Simulation summary

[DFT-PBEsol] cadmium telluride (CdTe) (F-43m, no. 216), under uniaxial compression along [100], all other stress components relaxed: compressive Cauchy stress at a compressive strain of 0.8% = 0.19 GPa, compressive Cauchy stress at a compressive strain of 2% = 0.46 GPa, compressive Cauchy stress at a compressive strain of 4% = 0.86 GPa, compressive Cauchy stress at a compressive strain of 6% = 1.20 GPa, compressive Cauchy stress at a compressive strain of 8% = 1.50 GPa, compressive Cauchy stress at a compressive strain of 10% = 1.74 GPa
[RPBE] titanium disilicide (TiSi2) (Fddd, no. 70), C54, axes ordered b < a < c, [100] uniaxial compression, transverse and shear stresses relaxed (remark: past the first instability in r2SCAN): compressive Cauchy stress at a compressive strain of 12% = 56.5 GPa, compressive Cauchy stress at a compressive strain of 14% = 69.1 GPa, compressive Cauchy stress at a compressive strain of 14.5% = 70.3 GPa, compressive Cauchy stress at a compressive strain of 14.8% = 69.2 GPa, compressive Cauchy stress at a compressive strain of 15% = 65.0 GPa, compressive Cauchy stress at a compressive strain of 16% = 45.0 GPa